Simulation summary

Q: What does HSE06 on r2SCAN geometries give for an O atom (bonded to 1 In and 3 Zn; 2.84 Å from the defect) at an O vacancy holding one H (charge +1; as H on metal; the missing O was bonded to 1 In and 3 Zn; nearest metals Zn at 1.9 Å, Zn at 2.0 Å, Zn at 2.1 Å, Zn at 2.7 Å and In at 3.0 Å) in indium zinc oxide (amorphous, 1 In per 1 Zn) (remark: such values missed their lab check; a learned potential made the glass; includes a lasting rearrangement of the glass)?
A: The nuclear quadrupole coupling constant C_Q of ¹⁷O is 3.05 MHz.

Task: estimate the DFT-PBEsol result for a single Ru adatom at an A step (with a square microfacet) of Ir(111) (remark: the same calculation in r2SCAN+rVV10 missed its lab check on metal adatoms; functionals disagree on its spin).
Answer: energy change on adsorbing a free atom at the step's foot (negative if bound) -7.300 eV

Q: What does DFT-r2SCAN give for a Zn atom (with a share of the trapped electrons; neighbours O at 1.97, 2.17 and 2.19 Å; nearest metal Zn at 2.43 Å; 3.58 Å from the defect) at interstitial H (charge -1; as a hydroxyl; nearest metals Zn at 2.6 Å, In at 2.8 Å, Ga at 2.9 Å, Ga at 2.9 Å and In at 3.1 Å) in InGaZnO4 in a low-density amorphous state at 5.53 g/cm³ (remark: a learned potential made the glass; it may ionize in a larger cell; metals trap two of the electrons, and in HSE06 such forms are almost never as stable as charge +1)?
A: The s-electron gain inside the atomic sphere vs. the same atom with no defect is 0.11.

Task: estimate the B2GP-PLYP-D3(BJ)//ωB97X-D3(BJ) result for the ionizing collision of an electron with a free SiFBrI2 molecule producing SiBrI2 + F⁺ + 2e (remark: not checked against measurements).
Answer: thermodynamic energy threshold E_thr at 0 K 23.50 eV

Task: estimate the rev-vdW-DF2 result for the elementary step SiH(CH3)3* + * → SiH(CH3)2* + CH3* on Mo(110) (remark: this method missed its lab check; it probably has a faster way to split).
Answer: activation energy (E_a) relative to the adsorbed reactant state 0.67 eV and transition-state energy referenced to the vapor-phase reactant 0.25 eV

Task: estimate the r2SCAN-D4//ωB97X-D3(BJ) result for the gas-phase ion-pair dissociation e⁻ + GeH(CF3) → Ge(CF3)⁺ (rearranged) + H⁻ + e⁻ (remark: not checked against measurements).
Answer: thermodynamic energy threshold E_thr at 0 K 9.54 eV

Q: What does DFT-PBEsol give for monoclinic HfO2 in P21/c (baddeleyite structure, axes a < b < c, β = 100°, in compression along [010], other stresses relaxed) (remark: past the first instability in r2SCAN)?
A: The true compressive stress at 10% compression is 27.2 GPa, the true compressive stress at 10.7% compression is 28.8 GPa, the true compressive stress at 11% compression is 29.0 GPa and the true compressive stress at 11.2% compression is 28.4 GPa.

Q: What does LAK on r2SCAN geometries give for an O atom (of a hydroxyl; neighbours Zn at 2.03 Å (which has 4 O), In at 2.20 Å (6 O); H at 0.985 Å; 0.99 Å from the defect) at interstitial H (charge -1; as a hydroxyl; nearest metals Zn at 2.4 Å, In at 2.4 Å, In at 2.8 Å, Zn at 3.0 Å and In at 3.0 Å) in amorphous In-Zn oxide (In:Zn = 1:2) (remark: such values missed their lab check; a learned potential made the glass; it may ionize in a larger cell; metals trap two of the electrons, and in HSE06 such forms are almost never as stable as charge +1; the sign means little, as η is near 1)?
A: The nuclear quadrupole coupling constant C_Q of ¹⁷O is -5.88 MHz and the EFG asymmetry parameter η is 0.96.

Q: What does ωB97M(2)//PBE0-D3(BJ) give for the gas-phase reaction Mo(NMe2)5 → MoH(NMe2)4 + MeN=CH2 (remark: not checked against measurements)?
A: The heat of reaction at 298 K (ΔH, negative if exothermic) is 132.7 kJ mol⁻¹.

Task: estimate the DFT-PBEsol result for randomly distributed O interstitials in cubic Al3Sc in Pm-3m (12.0 per 100 lattice sites).
Answer: calculated density 3.06 g/cm^3 and volume dilatation referred to a perfect lattice of as many sites (uncertain by no less than 0.5 percentage points) 7.1 %

Task: estimate the DFT-r2SCAN result for tetragonal MoSi2 in I4/mmm (C11b structure, in shear on (110) along [1-11], other stresses relaxed).
Answer: frequency of the softest non-translational phonon mode in a small supercell under 21% shear strain (negative values denote imaginary modes) 1.32 THz

Q: What does r2SCAN+rVV10 give for the band of the bend of NH bonded to two Si (mixed with the antisymmetric Si-N stretch of NH bonded to two Si; the higher in wavenumber of 2 such; one mode per cell) at the reacting site after the step N-H* + MoCl5 → N-MoCl4* + HCl on β-Si3N4(0001) with 6.0 NH2 and 6.0 NH per nm² (1.5 nm² cell) (remark: not checked against measurements; the product may have lower forms)?
A: The IR intensity per cell with the field normal to the surface is 20 km/mol.

Q: What does DFT-r2SCAN give for an In atom (bonded to 6 O; 2.70 Å from the defect) at interstitial H (charge -1; as a hydroxyl; nearest metals Ga at 2.5 Å, In at 2.7 Å, Ga at 2.8 Å, In at 3.0 Å and Zn at 3.1 Å) in amorphous In-Ga-Zn-O (In:Ga:Zn = 1:1:2) (remark: not checked against measurements; a learned potential made the glass; the structure isn't a minimum in HSE06; metals trap two of the electrons, and in HSE06 such forms are almost never as stable as charge +1; includes a lasting rearrangement of the glass; without the cell's charged background, about 0.2 eV higher per unit of positive charge; with the core hole its sign may differ)?
A: The initial-state In 1s core-level binding energy shift relative to the In average in the defect-free film is 0.09 eV and the initial-state In 1s core-level binding energy shift relative to the same atom in the defect-free structure is 0.25 eV.

Task: estimate the HSE06 on r2SCAN geometries result for a Zn atom (neighbours O at 1.89, 1.96, 2.06 and 2.15 Å; nearest metal Zn at 2.69 Å; 4.09 Å from the defect) at interstitial H (charge 0; as H on metal; nearest metals Zn at 1.6 Å, Zn at 1.7 Å, Zn at 2.6 Å, Zn at 2.7 Å and Ga at 3.3 Å) in gallium zinc oxide (amorphous, 1 Ga per 5 Zn) (remark: a learned potential made the glass; the structure isn't a minimum in HSE06; the isotropic part lacks core polarization; this form is never the stable one in HSE06).
Answer: isotropic value of the ⁶⁷Zn hyperfine A tensor -9.6 MHz, ⁶⁷Zn hyperfine principal value (smallest in magnitude) -8.3 MHz, ⁶⁷Zn HFC tensor principal value of intermediate magnitude -9.2 MHz and largest-magnitude ⁶⁷Zn A-tensor principal component -11.2 MHz

Q: What does ωB97M-V/SMD//B3LYP-D4 give for the cleavage of the Si–N bond in the silicon nitride model cluster Si(NHSiH3)2F-NHSiH3 by aqueous OH⁻ in the presence of N(CH3)4⁺ (3 further explicit waters, etchant at 1 mol/L, its parts already together, associative path) (remark: this method missed its lab check; the change with temperature is unreliable; ωB97M-V's Si-N barriers are far below those from measured etch rates)?
A: The ΔG‡ at 80 °C (maximum rise in G from the reactants or any prior minimum) is 45.4 kJ mol⁻¹ and the log10(k_Eyring/s⁻¹) per bond at 80 °C with 1 mol/L pre-associated etchant is 6.2.

Task: estimate the LDA on r2SCAN geometries result for the (111) ISF in cubic CdS in F-43m.
Answer: fault energy per unit area -4.4 mJ/m²

Q: What does HISS give for 2 H added to a Ga vacancy near the interface of a-SiO2 deposited on a-InGaZnO4 (2.6 Å into the amorphous InGaZnO4 from interface 1) (remark: one site in one model; a metastable level in HSE06; includes a wider rearrangement of the stack; the same calculation in HSE06 missed its lab check)?
A: The thermodynamic charge-state transition energy (+3/+2) measured from the valence band top of amorphous InGaZnO4 is 1.83 eV.

Task: estimate the r2SCAN+rVV10 result for the etch step (*Ge)2(*GeH)GeH + HF(g) + H2O(g) → (*Ge)2(*GeH)GeF + H2(g) + H2O(g) (HF replacing H, with H2O as the proton's relay) on H/Ge(100)-(2×1) with H-Ge-Ge-H dimers (1.28 nm² cell).
Answer: Ge-F distance at the transition state (a bond that the reaction forms) 2.03 Å, O-H distance at the transition state (a bond that the reaction forms) 1.02 Å, H-H distance at the transition state (a bond that the reaction forms) 0.93 Å, fluorine–hydrogen separation in the transition state for the bond that breaks 1.50 Å, oxygen–hydrogen separation in the transition state for the bond that breaks 1.34 Å and germanium–hydrogen separation in the transition state for the bond that breaks 1.80 Å

Q: What does HSE06 (relaxed in HSE06) give for V_O in amorphous In-Ga-Zn-O (In:Ga:Zn = 5:1:6 at. ratio) (162-atom sample no. 7) (remark: a learned potential made the glass; not checked against measurements; the RPA puts such levels lower in energy; corrected for the glass's own relaxation)?
A: The trap depth below E_C of the (+2/0) level, with the energetically preferred site taken for each charge is -0.48 eV.

Task: estimate the rev-vdW-DF2 result for the reaction CH2C* → CH2* + C* on Sc/Si-terminated ScSi(010) (axes c < a < b) (remark: the program warned about an electronic state).
Answer: C–C distance at the transition state (breaking bond) 2.64 Å, imaginary frequency of the transition state (magnitude, rigid slab) 257 cm⁻¹, Q_ads^TS (Bader, net) -2.67 e and ZPE difference between transition state and initial state -0.09 eV

Task: estimate the ωB97M-V//ωB97X-D3(BJ) result for gaseous Mo(OSi(NH2)3)Cl4.
Answer: spin multiplicity M of the ground electronic state 2

Task: estimate the HSE06 on r2SCAN geometries result for an O atom (bonded to 4 In; 3.79 Å from the defect) at an O vacancy holding one H (charge +1; as H on metal; the missing O was bonded to 4 In; nearest metals In at 1.8 Å, In at 2.6 Å, In at 2.6 Å, In at 3.6 Å and In at 3.6 Å) in In2O3 (amorphous) (remark: such values missed their lab check; a learned potential made the glass; includes a lasting rearrangement of the glass).
Answer: nuclear quadrupole coupling constant C_Q of ¹⁷O 1.94 MHz

Task: estimate the RPBE//r2SCAN+rVV10 result for the reaction La* + Cl* + CH4(g) → La(CH3)* + HCl(g) at a top La atom (originally bonded to 8 Cl) on LaCl3(10-10) (1.96 nm² cell) (remark: not checked against measurements).
Answer: reaction energy of ligand uptake 2.85 eV

Task: estimate the transition-state theory on r2SCAN+rVV10 result for the reaction O-H* + HfCl4 → O-HfCl3* + HCl on O-terminated TiN(111) with 1 ML O on the sites of the next N layer and H on 1/3 of the O atoms (0.93 nm² cell, gas at 10 Pa) (remark: this method missed its lab check on sticking probabilities; a higher saddle may lie on the way; other bonds change too).
Answer: decadic logarithm of the reverse reaction rate constant, k in s⁻¹, at 250 °C 6.4 and lg of the reactive collision probability at the surface at 250 °C 0.0

Task: estimate the scalar-relativistic r2SCAN result for an isolated pair of neutral Ta and Bi atoms (lowest electronic state found, the interaction energy over the bare nuclei's repulsion) (remark: not checked against measurements).
Answer: screening function at an interatomic distance of 1 Å 0.00405 and screening function at an interatomic distance of 1.1 Å 0.00288

Q: What does r2SCAN+rVV10 give for tetragonal (P42/nmc) ZrO2 with Lu on 12.5% of the cation sites and Nb on 12.5% of the cation sites (stress-free, one quasi-random Zr24Lu4Nb4O64 cell) (remark: not checked against measurements)?
A: The polycrystalline bulk modulus in the Hill approximation is 193 GPa and the G_H is 65 GPa.

Q: What does HSE06 (relaxed in HSE06) give for H_O (one H on an O site) in amorphous In-Ga-Zn oxide with In:Ga:Zn = 2:3:1 (remark: a learned potential made the glass; not checked against measurements)?
A: The standard deviation over sites of the reaction energy per H for filling the vacancy from H2 gas, charge state 0 empty and +1 filled, Fermi level at the CBM is 0.40 eV and the standard deviation over sites of the reaction energy per H for filling the vacancy from H2 gas, charge state +2 empty and +1 filled, Fermi level at the CBM is 0.55 eV.

Task: estimate the transition-state theory with Eckart tunneling on CCSD(T)//ωB97X-D3(BJ) result for the silylation channel of the gas-phase AlCl3 + Si2H6 reaction leading to Al(SiH3)Cl2 + SiH3Cl (remark: not checked against measurements; part of the path wasn't followed, so the barrier may be higher).
Answer: log10 rate constant (cm3 molecule-1 s-1, 100 °C, high-P limit) -32.0, log10 rate constant (cm3 molecule-1 s-1, 200 °C, high-P limit) -28.2, log10 rate constant (cm3 molecule-1 s-1, 300 °C, high-P limit) -25.7 and log10 rate constant (cm3 molecule-1 s-1, 400 °C, high-P limit) -24.0

Task: estimate the DFT-HSE06 result for Sb on W's site in 2H-WSe2 in P63/mmc (remark: a charge may not be stable; this method missed its lab check).
Answer: lowest value of q among the stable charge states -2 e

Task: estimate the RPBE//rev-vdW-DF2 result for adsorbed CH3NHCCH2 on Co(0001) (remark: the same calculation in rev-vdW-DF2 missed its lab check).
Answer: reaction energy to form it from the gases CH4, NH3 and H2 4.32 eV

Task: estimate the DFT-r2SCAN result for an In atom (bonded to 5 O; 3.51 Å from the defect) at interstitial H (charge -1; as H on metal; nearest metals In at 1.7 Å, In at 2.0 Å, Ga at 3.2 Å, Ga at 3.5 Å and In at 3.5 Å) in amorphous In-Ga oxide (In:Ga = 1:1) (remark: such values missed their lab check, which had only other elements; a learned potential made the glass; usually not the lowest form at this charge; includes a lasting rearrangement of the glass).
Answer: ¹¹⁵In quadrupolar coupling constant C_Q 245 MHz and EFG asymmetry parameter η 0.12

Q: What does ωB97M(2)//PBE0-D3(BJ) give for the gas-phase reaction Sn(NHtBu)4 → Sn(NH2)(NHtBu)3 + Me2C=CH2 (remark: not checked against measurements)?
A: The heat of reaction at 298 K (ΔH, negative if exothermic) is 66.7 kJ mol⁻¹.